Calculated properties

With r²SCAN with spin–orbit coupling, we obtain for orthorhombic Na2AuSb in Cmcm (remark: The undoped crystal's own electrons and holes change the coefficient by 10 μV/K or more up to 10¹⁹ per cm³ at 600 K and up to 10¹⁹ at 900 K, and the second set's often at heavier doping and lower temperature too. Those values, of which some even have their sign reversed, hang on the gap, and on giving electrons and holes the same relaxation time. r2SCAN usually makes a gap too narrow. HSE06 gives these bands a gap of 0.53 eV) an undoped conductivity σ along lattice vector a divided by scattering time τ at room temperature of 0.00061 ×10¹⁸ per Ω m s, an undoped conductivity σ along lattice vector a divided by scattering time τ at 600 K of 0.067 ×10¹⁸ per Ω m s, an undoped conductivity σ along lattice vector a divided by scattering time τ at 900 K of 0.39 ×10¹⁸ per Ω m s, a conductivity-to-relaxation-time ratio (undoped, b direction, 300 K) of 0.00044 ×10¹⁸ per Ω m s, a conductivity-to-relaxation-time ratio (undoped, b direction, 600 K) of 0.061 ×10¹⁸ per Ω m s and a conductivity-to-relaxation-time ratio (undoped, b direction, 900 K) of 0.45 ×10¹⁸ per Ω m s.